Computed values

| compound | space group | theory | crystal density [g/cc] | E<sub>coh</sub> [eV atom⁻¹] |
|---|---|---|---|---|
| LiOsO3 | C2/m | r2SCAN meta-GGA | 7.23 | 5.10 |